Within r2SCAN, TmMgZn₄ (space group F4̄3m, cubic) (remark: 4f moments left out) is found to have a magnetization M of 0.00 μB/atom.
Within HSE06, chalcopyrite-type CuPN₂ is found to have a calculated E_g (direct) of 3.72 eV, a theoretical density of 5.30 g/cm³ and a signed distance to the hull of all other phases (positive above) of -13 meV/atom.
Within r2SCAN, CaThBe₂Si₂ (space group Pmma, orthorhombic) (no spin) is found to have a volume per atom of 19.0 A^3/atom.
diyttrium tricarbonate (Y₂(CO₃)₃) (space group Cm, monoclinic) was studied in HSE06 (remark: without LO-TO splitting), where its highest phonon wavenumber at q = 0 (without LO–TO splitting) equals 1603 cm⁻¹.
Within linear response in PBEsol, famatinite-type Cu₃AsSe₄ is found to have an electron-phonon coupling constant λ of 0.29.
Within PBE, LiIn₃ (space group P6₃/mmc, hexagonal) is found to have a theoretical density of 6.03 g/cm³, a signed distance to the hull of all other phases (positive above) of 8 meV/atom, an energy of cohesion of 2.28 eV atom⁻¹ and a N(E_F) of 0.43 per eV per atom.
ordered MnCu₂In₀.₅Al₀.₅ (space group R3̄m, rhombohedral) was studied in r2SCAN, where its largest local moment equals 3.82 Bohr magnetons, its volume magnetization μ_0M equals 0.83 T, its absolute spin polarisation at the Fermi level equals 16 % and its ferromagnetic stabilization energy relative to the lowest competing magnetic order equals 28 meV per magnetic atom.
Within HSE06, Ba₂BiSbO₆ (space group Fm3̄m, cubic) is found to have a calculated E_g (direct) of 4.06 eV, a theoretical density of 7.42 g/cm³ and a signed distance to the hull of all other phases (positive above) of 9 meV/atom.